TiNi3GeSi3 in Pm; PBE; energy of formation: -0.3 eV per atom
Ta2S5 in I4/mmm; PET-MAD-S 1.6 (machine-learned potential); energy of formation: -0.6 eV per atom
Ca2PbSnF8 in P4mm, tetragonal; LDA; energy of formation: -3.3 eV per atom
V-phase Nb4Ni4Si7; PBE; energy of formation: -0.6 eV per atom